Computed values

We ran revTPSS on TiSiO4 (space group P2) (+3.6% biaxial strain in the (001) plane, other dimensions held) and found that its calculated lowest direct band-gap energy E_dir is 3.641 eV. We ran PBEsol on Sc3InAlN5 (space group Cm) (+1.2% biaxial strain in the (100) plane) and found that its calculated lowest direct band-gap energy E_dir is 1.343 eV.